We ran rev-vdW-DF2//r²SCAN+rVV10 on the etch step *Zn + *OH + HF(g) + H2O(g) → *Zn-F + H2O(g) + H2O(g) (HF turning OH into H2O, with H2O as the proton's relay) on wurtzite ZnO(0001) surface bearing 5.6 bridging OH groups per nm² (simulation box with 1.08 nm² in-plane area) (remark: not checked against measurements; the polar slab has an unscreened field) and found that its reaction energy from separated reactants to separated products at the most favorable site found is -0.47 eV.
When the reaction CH3CH2CH3* → CH3CH2CH2* + H* on Rh(100) is calculated with rev-vdW-DF2 (remark: not checked against measurements), the ΔEr (each adsorbed species calculated separately) is -0.05 eV.
When breakdown of CHCCHCHCCH2C already adsorbed on iridium (100) into CHCCHCHC* and CH2C* is calculated with r²SCAN+rVV10//rev-vdW-DF2 (remark: not checked against measurements), the ΔEr (each adsorbed species calculated separately) is 0.15 eV.
We ran optB88-vdW//rev-vdW-DF2 on SiCl3F* → SiCl2F* + Cl* on Si/Ti-terminated Ti5Si3(0001) (remark: not checked against measurements; the program warned about an electronic state) and found that its ΔEr (each adsorbed species calculated separately) is -1.97 eV.
When the reaction Ta(CH3)2Cl2* → Ta(CH3)Cl2* + CH3* on N-terminated ε-TaN(10-11) is calculated with optB88-vdW//rev-vdW-DF2 (remark: this method puts whole depositions too far uphill), the ΔEr (each adsorbed species calculated separately) is -0.69 eV.
When SiF3CH3* → SiF2CH3* + F* on Co/Si-terminated CoSi2(110) is calculated with r²SCAN+rVV10//rev-vdW-DF2 (remark: not checked against measurements), the ΔEr (each adsorbed species calculated separately) is -0.22 eV.
We ran r²SCAN+rVV10//rev-vdW-DF2 on COOH(ads) → CO(ads) + OH(ads) on η2-phase CuAl(001), Al/Cu-terminated, Miller indices referred to axes b < c < a (remark: not checked against measurements) and found that its ΔEr (each adsorbed species calculated separately) is -0.10 eV.
When the decomposition CH3CH* → CH3* + CH* on θ-CuAl2(101) with Al/Cu termination is calculated with r²SCAN+rVV10//rev-vdW-DF2 (remark: not checked against measurements), the ΔEr (each adsorbed species calculated separately) is 0.06 eV.